{"formula": "tetragonal carbon diselenide (CSe₂)", "sg": "P4₂/mnm, tetragonal", "xc": "HSE06+D3", "lattice parameter a [angstrom]": 5.821, "c-axis lattice parameter [angstrom]": 6.323, "mass per unit volume [g/cc]": 2.634, "mean NN distance [angstrom]": 1.686, "shortest Se nearest-neighbour distance [angstrom]": 1.686, "maximum distance from Se to its first-shell neighbors [angstrom]": 1.686}
{"formula": "TaNb2ZrS8", "sg": "P-6m2", "xc": "MS1", "remark": "doubtful: it includes the strain energy of another functional's geometry", "formation energy from the elements [eV/atom]": -1.10}
{"formula": "tetragonal Fe₂CdSi", "sg": "P4/mmm, tetragonal", "xc": "r²SCAN", "remark": "doubtful: it relaxed to a cell whose proportions differ from the given one's by over 8%", "volume per atom [Å³ per atom]": 13.5}
{"formula": "tetragonal SrNiGa₆", "sg": "P4/mmm, tetragonal", "xc": "HSE06", "minimum optical phonon frequency ω_min at the Γ point (imaginary modes negative) [cm^-1]": 65.25}